{"formula": "trigonal IrRhCoCu", "sg": "P3m1", "case": "moments at tetrahedral angles", "xc": "PBEsol", "remark": "doubtful", "energy relative to the parallel start [meV per Co atom]": 188.2}